Ca3Sb2O (Cmcm)
functional: r²SCAN+rVV10
elongation of the equilibrium shape: 1.03
flatness of the equilibrium shape: 1.17
share of the equilibrium shape on its main form of face: 28 %
mean surface energy of the equilibrium shape: 0.75 J/m²
formation energy of a 5 nm particle: -1.612 eV per atom
sphericity of the equilibrium shape: 0.94

Zr9W4B (P63/mmc)
functional: r²SCAN
elongation of the equilibrium shape: 1.15
flatness of the equilibrium shape: 1
share of the equilibrium shape on its main form of face: 28 %
mean surface energy of the equilibrium shape: 2.20 J/m²
formation energy of a 5 nm particle: 0.224 eV per atom
sphericity of the equilibrium shape: 0.97

Zr3Zn3N (Fd-3m)
functional: r²SCAN
elongation of the equilibrium shape: 1
flatness of the equilibrium shape: 1
mean surface energy of the equilibrium shape: 1.892 J/m²
formation energy of a 5 nm particle: -0.621 eV per atom
sphericity of the equilibrium shape: 0.98

Sn3As2Te2S4 (R-3m)
functional: r²SCAN+rVV10
elongation of the equilibrium shape: 1
flatness of the equilibrium shape: 1.72
share of the equilibrium shape on its main form of face: 65 %
mean surface energy of the equilibrium shape: 0.23 J/m²
formation energy of a 5 nm particle: -0.200 eV per atom

Zr4CN3 (R-3m)
functional: r²SCAN
elongation of the equilibrium shape: 1
flatness of the equilibrium shape: 1
share of the equilibrium shape on its main form of face: 96 %
mean surface energy of the equilibrium shape: 1.633 J/m²
formation energy of a 5 nm particle: -1.545 eV per atom
sphericity of the equilibrium shape: 0.81

Ga2BiAs (I-42d)
functional: r²SCAN+rVV10
elongation of the equilibrium shape: 1.04
flatness of the equilibrium shape: 1
share of the equilibrium shape on its main form of face: 51 %
mean surface energy of the equilibrium shape: 0.66 J/m²
formation energy of a 5 nm particle: -0.048 eV per atom
sphericity of the equilibrium shape: 0.95

Ca4Fe9O17 (C2)
functional: r²SCAN
elongation of the equilibrium shape: 1.17
flatness of the equilibrium shape: 1.01
share of the equilibrium shape on its main form of face: 24 %
mean surface energy of the equilibrium shape: 1.08 J/m²
formation energy of a 5 nm particle: -2.000 eV per atom
sphericity of the equilibrium shape: 0.92

GeNb2Te4 (P21/c)
functional: r²SCAN+rVV10
elongation of the equilibrium shape: 1.15
flatness of the equilibrium shape: 4.89
share of the equilibrium shape on its main form of face: 69 %
mean surface energy of the equilibrium shape: 0.39 J/m²
formation energy of a 5 nm particle: -0.424 eV per atom
sphericity of the equilibrium shape: 0.62